Compound, Space group, Case, Functional, Remark, Result
Mo5Si3, I4/mcm, Cl at an interstitial site, r²SCAN, not checked against measurements; a host atom left its site as it relaxed, "relative formation energy of Cl (most stable site = 0) under extreme Mo-rich conditions, at which a native defect forms at no energy cost 3.64 eV; relative formation energy of Cl (most stable site = 0) under extreme Si-rich conditions, at which a native defect forms at no energy cost 3.50 eV; E_f − E_f,min for Cl sites at mid-range chemical potentials 2.97 eV"
Nb, Im-3m, chlorine displaced off-center from the niobium lattice site, PBEsol, not checked against measurements, defect formation energy relative to the lowest-energy Cl site 0.17 eV
Pt2Al3, P-3m1, chlorine displaced off-center from the platinum lattice site, RPBE, not checked against measurements, "relative formation energy of Cl (most stable site = 0) under extreme Pt-rich conditions, at which a native defect forms at no energy cost 0.56 eV; relative formation energy of Cl (most stable site = 0) under extreme Al-rich conditions, at which a native defect forms at no energy cost 0.00 eV; E_f − E_f,min for Cl sites at mid-range chemical potentials 0.00 eV"
W5Si3, I4/mcm, "Cl on Si's site, the 8h Si site", PBEsol, not checked against measurements, "relative formation energy of Cl (most stable site = 0) under extreme W-rich conditions, at which a native defect forms at no energy cost 0.00 eV; relative formation energy of Cl (most stable site = 0) under extreme Si-rich conditions, at which a native defect forms at no energy cost 1.81 eV; E_f − E_f,min for Cl sites at mid-range chemical potentials 0.77 eV"
YSi, Cmcm, chlorine displaced off-center from the yttrium lattice site, RPBE, not checked against measurements, "relative formation energy of Cl (most stable site = 0) under extreme Y-rich conditions, at which a native defect forms at no energy cost 5.36 eV; relative formation energy of Cl (most stable site = 0) under extreme Si-rich conditions, at which a native defect forms at no energy cost 0.00 eV; E_f − E_f,min for Cl sites at mid-range chemical potentials 2.14 eV"
PdAl, P213, chlorine displaced off-center from the palladium lattice site, PBEsol, not checked against measurements, "relative formation energy of Cl (most stable site = 0) under extreme Pd-rich conditions, at which a native defect forms at no energy cost 1.82 eV; relative formation energy of Cl (most stable site = 0) under extreme Al-rich conditions, at which a native defect forms at no energy cost 0.00 eV; E_f − E_f,min for Cl sites at mid-range chemical potentials 0.22 eV"
NbSi2, P6222, off-center Cl on Nb's site, r²SCAN, not checked against measurements, "relative formation energy of Cl (most stable site = 0) under extreme Nb-rich conditions, at which a native defect forms at no energy cost 5.56 eV; relative formation energy of Cl (most stable site = 0) under extreme Si-rich conditions, at which a native defect forms at no energy cost 0.00 eV; E_f − E_f,min for Cl sites at mid-range chemical potentials 2.16 eV"
Cu3Al, Pmmn, "Cl-for-Cu substitution, Cu site at Wyckoff position 4e, cell with a < b", RPBE, not checked against measurements, "relative formation energy of Cl (most stable site = 0) under extreme Cu-rich conditions, at which a native defect forms at no energy cost 0.43 eV; relative formation energy of Cl (most stable site = 0) under extreme Al-rich conditions, at which a native defect forms at no energy cost 0.01 eV; E_f − E_f,min for Cl sites at mid-range chemical potentials 0.11 eV"